Simulation summary

| Compound | Space group | Method | Electron effective mass [m_0] |
|---|---|---|---|
| ordered CuCl0.25I0.75 | #8 | DFT (PBE) | 0.16 |